Calculated properties

Task: estimate the r2SCAN result for an In atom (bonded to 5 O; to 4 O without the defect; 2.99 Å from the defect) at an O vacancy with one H 3.9 Å away (charge -1; as H on metal; the missing O was bonded to 1 In and 3 Zn; the metals nearest to the vacant site are In at 1.7 Å, Zn at 1.8 Å, In at 2.4 Å, In at 2.5 Å and Zn at 3.2 Å) in amorphous In-Zn-O with In:Zn = 1:2 (remark: such values missed their lab check, which had only other elements; a learned potential made the glass; it may ionize in a larger cell; metals trap two of the electrons, and in HSE06 such forms are almost never as stable as charge +1; includes a lasting rearrangement of the glass; the sign means little, as η is near 1).
Answer: ¹¹⁵In nuclear quadrupole coupling constant (C_Q) 259 MHz and EFG asymmetry parameter η 1

Task: estimate the HSE06 ΔSCF on r2SCAN geometries result for a metal with a share of the trapped electrons at an O vacancy holding one H (charge -1; with two electrons trapped on metals) in amorphous 4:2:3 indium-gallium-zinc oxide (remark: not checked against measurements; a learned potential made the glass; without the cell's charged background, about 0.2 eV higher per unit of positive charge; most sites may ionize in a larger cell; most sites are probably less stable than at charge +1).
Answer: Zn 2p BE shift vs. the defect-free film's Zn mean (average of 5 Zn sites) -0.13 eV, ΔE_B(Zn 2p) relative to the Zn average in the defect-free film (minimum of 5 Zn sites) -0.43 eV and XPS binding-energy shift of Zn 2p from the zinc average in the defect-free film (highest value among 5 sites where the probed atom is Zn) 0.13 eV

Q: What does r2SCAN give for an O atom (bonded to 1 In, 2 Ga and 1 Zn at 1.85 to 2.22 Å) in amorphous 1:4:1 indium-gallium-zinc oxide (pristine, quenched model 5) (remark: such values missed their lab check; a learned potential made the glass)?
A: The nuclear quadrupole coupling constant C_Q of ¹⁷O is 3.35 MHz and the EFG asymmetry parameter η is 0.31.

Task: estimate the G0W0@r2SCAN + r2SCAN+rVV10 relaxation energies result for a N interstitial (N_i) in tetragonal ordered Ga0.5Al0.5Sb [P-4m2] (alloy with an ordered atomic arrangement) (remark: a lower state may be missing; spin-orbit coupling matters here, and is left out; not converged with the cell's size; not checked against measurements).
Answer: charge-state transition level (0/-1) referenced to the VBM 0.60 eV

Task: estimate the r2SCAN+rVV10 result for Al_2 on clean C54 TiSi2(001) (minimum-energy surface-parallel geometry) (remark: the thin slab distorts; the surface is metastable, as it has a lower form).
Answer: min. d(Al–Al), intracluster 2.62 Å, minimum distance to surface Si atoms 2.44 Å, net Hirshfeld spin moment of the cluster 0.0 Bohr magnetons and E_adh, frozen free-cluster reference (positive = bound) 5.74 eV

Task: estimate the r2SCAN result for C at the O position (C_O) in polar orthorhombic HfO2 [Pca21] (O site surrounded by 4 Hf atoms averaging 2.18 Å away, m_tot(q = +2) = 0 μB, m_tot(q = +1) = 1 μB, q = +2 not in its ground-state configuration).
Answer: ΔQ in the one-dimensional configuration coordinate diagram (+2/+1) 3.33 amu^½ Å and max. atomic displacement, +2/+1 0.26 Å

Task: estimate the r2SCAN on r2SCAN+rVV10 geometries result for the reaction Si-H + H2 → Si-H + H2 of one molecule with one Si-H bond in hydrogenated amorphous SiCN with 21 atomic percent hydrogen (simulated as Si46N32C26H28) (a single 1.46 Å bond taken as typical, Si under attack has 1 Si–H and 3 Si–N bonds, leaving H is bonded to 1 Si) (remark: barely checked against measurements; the glass is a bond-switching model; other bonds change too; this glass's gap and easiest reactions may be those of defects; probably about 0.2 eV too low, to judge by coupled cluster on molecules).
Answer: TS energy (relative to the isolated molecule and bare glass) 2.55 eV and ΔE‡ relative to the molecule's lowest minimum beside the bond 2.35 eV

Task: estimate the TASK on r2SCAN geometries result for AlN (P63mc) with Te on 2.78% of the N sites (1.3×10²¹ cm⁻³) (periodic array of neutral dopants, at the undoped r2SCAN lattice, site symmetry m, no spin-orbit coupling) (remark: not checked against measurements; one dopant per cell can't show mixed charge states).
Answer: number of free charge carriers in the host bands per impurity atom 0.00

Task: estimate the HSE06 result for a W–vacancy defect pair (W_Hf–Va_Hf) in ordered Hf0.5Zr0.5O2 [Pc] (polar orthorhombic phase, Hf and Zr in alternate (001) planes, charge -1, spin 1/2, about C1 symmetry, nucleus: Hf with 7 O at 2.02 to 2.29 Å, 3.26 Å from the atom with the most spin) (remark: this charge is never the stable one; the isotropic part lacks core polarization).
Answer: isotropic component of the ¹⁷⁷Hf hyperfine tensor -2.70 MHz and ¹⁷⁷Hf anisotropic hyperfine parameter b (A∥ = a + 2b) -0.12 MHz

Q: What does ωB97M-V/SMD//B3LYP-D4 give for aqueous-phase oxidative attack of H2O2 on the Ge–Ge bond of a Ge(OH)2F-GeH3 cluster representing germanium (explicit solvation by 3 extra waters, 1 molar etchant, oxidation in more than one elementary step) (remark: this method missed its lab check; ωB97M-V's barriers for Ge and SiGe are far above those from measured etch rates)?
A: The Gibbs free energy barrier at 25 °C (largest rise from the reactants or any preceding minimum) is 115.6 kJ/mol, the log10 of the reaction rate per bond in 1/s from the Eyring equation at 25 °C with 1 M etchant is -7.5 and the log10 of the dilute-limit bimolecular TST rate constant per bond in M⁻¹ s⁻¹ at 25 °C is -7.5.

Task: estimate the r2SCAN result for a Zn atom (bonded to 4 O; 3.90 Å from the defect) at interstitial H (charge -1; as a hydroxyl; nearest metals Zn at 2.5 Å, Ga at 2.5 Å, Zn at 2.6 Å, Zn at 2.7 Å and Zn at 3.0 Å) in amorphous Ga-Zn oxide (Ga:Zn = 1:2) (remark: not checked against measurements; a learned potential made the glass; metals trap two of the electrons, and in HSE06 such forms are almost never as stable as charge +1; includes a lasting rearrangement of the glass; without the cell's charged background, about 0.2 eV higher per unit of positive charge; with the core hole its sign may differ).
Answer: ΔE_B(Zn 1s, initial state) with respect to the pristine-film Zn average -0.02 eV and Zn 1s binding energy shift in the initial-state approximation, relative to the same atom without the defect 0.15 eV

Task: estimate the RPBE result for bismuth cluster (n = 5) on a bare ZrN(100) substrate (before reaction with the surface) (remark: the same calculation in r2SCAN+rVV10 missed its lab check; the program warned about an electronic state; the flat form isn't level).
Answer: E_upright/heaped − E_flat 0.23 eV

Task: estimate the PBEsol + harmonic transition-state theory on rescaled r2SCAN geometries and vibrations result for F diffusing interstitially in cubic WN [Pm-3m] (F on the N sublattice in equilibrium, displaced N ejected, ambient 1 bar HF plus 1 bar H2, dilute-limit, compound formation neglected) (remark: not checked against measurements; the lowest interstitial has a host atom off its site, which may take a high barrier to reach; in the undisturbed crystal it would dissolve less, bind to vacancies much more strongly and perhaps move faster; a lower path may have been missed; reaching this path from the most stable site may cost more).
Answer: base-10 logarithm of the permeability in atoms per meter per second at 100 °C -68.8, base-10 logarithm of the permeability in atoms per meter per second at 400 °C -30.1 and base-10 logarithm of the permeability in atoms per meter per second at 800 °C -12.1

Q: What does HSE06 give for a Ga vacancy near the interface of amorphous HfO2 on amorphous InGaZnO4 (1.0 Å into the amorphous InGaZnO4 from interface 1) (remark: one site in one model; one charge is only metastable; the glass itself may hold the carrier; the defect moves or rebonds away from this site; includes a wider rearrangement of the stack; this method missed its lab check)?
A: The defect level (-1/-2) above E_V of a-InGaZnO4 is 3.60 eV and the defect level (-1/-3) above E_V of a-InGaZnO4 is 2.74 eV.

Task: estimate the r2SCAN-D4/SMD//B3LYP-D4 result for cleavage of the Si-H bond of Si(OSiH3)(SiH3)2-H by H2O with H3PO4 assistance in water (model of the native oxide of Si) (microsolvated by 3 extra waters, 1 mol/L etchant, associative route) (remark: this method missed its lab check).
Answer: Gibbs free energy of the reactant complex relative to the separated reactants at 25 °C 22.9 kJ/mol, Gibbs energy of activation Δ‡G for TS1 measured from the isolated reactants (formation of the Si-O bond, 25 °C) 86.1 kJ/mol, free energy of intermediate 1 (adduct) at 25 °C with respect to the separated reactants 76.2 kJ/mol, ΔG(IM2) relative to isolated reactants (adduct, T = 25 °C) 82.6 kJ/mol, Gibbs energy of the third transition state relative to the separated reactants (Si-H breaks and 2 H transfers, 25 °C) 84.7 kJ/mol and G_rel of the product complex (25 °C, reference: infinitely separated reactants) -49.6 kJ/mol

Q: What does HSE06 on r2SCAN geometries give for an In atom (bonded to 5 O and 1 H; to 6 O without the defect; 2.08 Å from the defect) at an O vacancy with one H 3.4 Å away (charge -1; as H on metal; the missing O was bonded to 2 In, 1 Ga and 1 Zn; the metals nearest to the vacant site are In at 1.5 Å, In at 1.8 Å, In at 2.6 Å, In at 2.8 Å and Ga at 3.4 Å) in amorphous In-Ga-Zn oxide (In:Ga:Zn = 2:3:1) (remark: such values missed their lab check, which had only other elements; a learned potential made the glass; metals trap two of the electrons, and in HSE06 such forms are almost never as stable as charge +1)?
A: The ¹¹⁵In nuclear quadrupole coupling constant (C_Q) is 224 MHz.